At the PBEsol level, ordered Sc$_{0.5}$Al$_{0.5}$Hf$_2$N in P-6m2 shows a calculated band gap of 0.00 eV.
At the GFN1-xTB (tight binding) level, Ni$_2$IrCoSi$_4$ in Pm shows a V/N of 13.8 Å3/atom.
At the PBEsol level, a sheet of Sc4COCl4 (+0.75% biaxial strain in its plane) shows a mean nearest-neighbor separation of 2.377 Å, a height difference Δz between the highest and lowest atoms of 5.698 Å, a d$_{min}$(Sc–first shell) of 2.243 Å and a maximum distance from Sc to its first-shell neighbors of 2.572 Å.
According to Tersoff (force field), wurtzite BeO in P6$_3$mc ((10-10)-plane biaxial strain: +0.8%) has a strain energy E$_s$ of 1.508 meV atom⁻¹ and a mean in-plane stress (negative in compression) of 4.014 GPa.
According to LDA+U, Ni$_3$MnF$_8$ in P2/m ((001)-plane biaxial strain: -0.8%) has a maximum atom-resolved spin moment of 4.624 Bohr magnetons.
According to SevenNet-l3i5 (machine-learned potential), TaScS$_2$ in P-3m1 ((11-20)-plane biaxial strain: +1.5%) has a V/N of 16.7 Å3/atom.
At the PBEsol level, Ba3HfZr2O9 in Cmmm (+3% biaxial strain in the (001) plane) shows a V/N of 15.3 Å3/atom.
At the PBE+SOC level, AlGa$_2$NAs$_2$ in P3m1 shows a density of states within about 0.2 eV of the Fermi energy of 0.093 states/eV per atom.
According to LDA, NiMnSSe in Pmc2$_1$ (uniaxial strain ∥ [100]: -1%) has a density of states within about 0.2 eV of the Fermi energy of 0.430 states/eV per atom, a spin polarization P close to the Fermi level of 76.16 % and a maximum atom-resolved spin moment of 3.598 Bohr magnetons.
According to GFN1-xTB (tight binding), ordered Sn$_{0.125}$Si$_{0.875}$ in Amm2 has a V/N of 23.0 Å3/atom.
According to EAM (force field), Ti in P6/mmm has a lowest zone-centre optic mode frequency (negative when imaginary) of -91.58 1/cm.
According to PBE, ZrSnGe$_2$ in P-4m2 (remark: without LO-TO splitting) has an ω$_{max}$(Γ) of 224 1/cm.
According to MACE-MPA-0 (machine-learned potential), Ni$_2$PtZrSi$_4$ in Pm (remark: doubtful: it relaxed to a cell whose proportions differ from the given one's by over 8%) has a Hill shear modulus of 35.28 GPa and a Young's modulus E in the Hill approximation of 97.83 GPa.
At the PBEsol level, ordered Ga$_{0.5}$Al$_{0.5}$P$_{0.25}$As$_{0.75}$ in Amm2 shows an E$_f$ of -0.40 eV/atom.
At the PBE+D3(BJ) level, ordered Mg$_{0.5}$Zn$_{0.5}$Te in P3m1 shows a calculated band gap of 1.38 eV.
According to PBE, ordered GeZr$_{0.5}$Hf$_{0.5}$O$_3$ in P4/mmm has a compression modulus of 164 GPa.